We ran PBEsol on InBTeF4 (F-43m) and found that its shear modulus (Hill average) is 2.74 GPa, its Young's modulus (Hill average) is 8.02 GPa, its elastic constant C11 is 39.04 GPa, its elastic constant C12 is 32.99 GPa and its elastic constant C44 is 2.57 GPa. We ran PET-OMAD-S (machine-learned potential) on ZrTiMo2Si8 (Pm) and found that its shear modulus (Hill average) is 68.81 GPa, its Young's modulus (Hill average) is 178.6 GPa, its Poisson's ratio (Hill average) is 0.298, its longitudinal speed of sound in a polycrystal is 6.686 km/s, its transverse speed of sound in a polycrystal is 3.588 km/s and its elastic Debye temperature is 490.5 K. Experiment gives CdO (Fm-3m) a Debye temperature of 450 K. We ran PET-OMat-S (machine-learned potential) on CdO (Fm-3m) and found that its shear modulus (Hill average) is 41.99 GPa, its Young's modulus (Hill average) is 113.0 GPa, its Poisson's ratio (Hill average) is 0.346, its longitudinal speed of sound in a polycrystal is 4.785 km/s, its transverse speed of sound in a polycrystal is 2.322 km/s and its elastic Debye temperature is 324.8 K. When LaPtBi (lanthanum platinum bismuthide) (F-43m) (constrained to the LuPtBi lattice) is calculated with PET-OMat-S (machine-learned potential), the shear modulus (Hill average) is 50.28 GPa, the Young's modulus (Hill average) is 135.3 GPa, the elastic constant C11 is 234.5 GPa, the elastic constant C12 is 101.3 GPa, the elastic constant C44 is 41.62 GPa and the Poisson's ratio (Hill average) is 0.345. Experiment gives InP (F-43m) a shear modulus of 33 GPa and a Young's modulus of 89 GPa. We ran PBE on wurtzite indium(III) phosphide and found that its shear modulus (Hill average) is 30.82 GPa, its Young's modulus (Hill average) is 78.83 GPa, its elastic constant C11 is 104.0 GPa, its elastic constant C12 is 42.23 GPa and its elastic constant C13 is 30.78 GPa. We ran MACE-MPA-0 (machine-learned potential) on TaNb2CN2 (C2/m) and found that its shear modulus (Hill average) is 78.06 GPa, its Young's modulus (Hill average) is 217.2 GPa, its Poisson's ratio (Hill average) is 0.391, its longitudinal speed of sound in a polycrystal is 6.561 km/s, its transverse speed of sound in a polycrystal is 2.775 km/s and its elastic Debye temperature is 418.7 K. When Mg5Se4Te (I-4m2) is calculated with PET-MAD-S 1.6 (machine-learned potential), the shear modulus (Hill average) is 16.98 GPa, the Young's modulus (Hill average) is 45.23 GPa, the elastic constant C11 is 72.86 GPa, the elastic constant C12 is 24.08 GPa, the elastic constant C13 is 38.56 GPa and the elastic constant C33 is 56.11 GPa. We ran GFN1-xTB (tight binding) on SnSi4Ge5 (R3m) and found that its shear modulus (Hill average) is 33.13 GPa, its Young's modulus (Hill average) is 86.13 GPa, its elastic constant C11 is 119.0 GPa, its elastic constant C12 is 49.18 GPa, its elastic constant C13 is 43.71 GPa and its elastic constant C33 is 133.9 GPa. When MoRuSi (F-43m) is calculated with PET-OMat-S (machine-learned potential), the shear modulus (Hill average) is 78.16 GPa, the Young's modulus (Hill average) is 209.3 GPa, the elastic constant C11 is 292.1 GPa, the elastic constant C12 is 178.4 GPa, the elastic constant C44 is 96.70 GPa and the Poisson's ratio (Hill average) is 0.339. We ran MACE-MPA-0 (machine-learned potential) on Zr2NbAl9 (C2/m) and found that its shear modulus (Hill average) is 98.55 GPa, its Young's modulus (Hill average) is 233.7 GPa, its Poisson's ratio (Hill average) is 0.186, its longitudinal speed of sound in a polycrystal is 7.674 km/s, its transverse speed of sound in a polycrystal is 4.767 km/s and its elastic Debye temperature is 614.1 K. We ran SevenNet-l3i5 (machine-learned potential) on W3CoGe2Si6 (C2/m) and found that its shear modulus (Hill average) is 82.38 GPa, its Young's modulus (Hill average) is 219.7 GPa, its Poisson's ratio (Hill average) is 0.334, its longitudinal speed of sound in a polycrystal is 5.958 km/s, its transverse speed of sound in a polycrystal is 2.977 km/s and its elastic Debye temperature is 414.9 K. We ran MACE-MPA-0 (machine-learned potential) on MgCdZn2Te4 (Cm) and found that its shear modulus (Hill average) is 15.87 GPa and its Young's modulus (Hill average) is 42.02 GPa. When BaCaSn2O6 (P4/mmm) is calculated with SevenNet-0 (machine-learned potential), the shear modulus (Hill average) is 72.73 GPa, the Young's modulus (Hill average) is 185.5 GPa, the elastic constant C11 is 251.4 GPa, the elastic constant C12 is 85.62 GPa, the elastic constant C13 is 76.85 GPa and the elastic constant C33 is 257.4 GPa. When RuCuAl (F-43m) is calculated with PBE (remark: doubtful), the shear modulus (Hill average) is 12.55 GPa, the Young's modulus (Hill average) is 36.59 GPa, the elastic constant C11 is 155.5 GPa, the elastic constant C12 is 138.2 GPa, the elastic constant C44 is 16.10 GPa and the Poisson's ratio (Hill average) is 0.458. When SnGeSi14 (P-4m2) is calculated with PET-OMat-S (machine-learned potential), the shear modulus (Hill average) is 55.14 GPa, the Young's modulus (Hill average) is 134.6 GPa, the elastic constant C11 is 160.4 GPa, the elastic constant C12 is 26.92 GPa, the elastic constant C13 is 52.65 GPa and the elastic constant C33 is 135.3 GPa. When As2Os2O7 (Fd-3m) is calculated with SevenNet-0 (machine-learned potential), the shear modulus (Hill average) is 83.78 GPa, the Young's modulus (Hill average) is 224.4 GPa, the elastic constant C11 is 335.4 GPa, the elastic constant C12 is 181.8 GPa, the elastic constant C44 is 88.76 GPa and the Poisson's ratio (Hill average) is 0.340.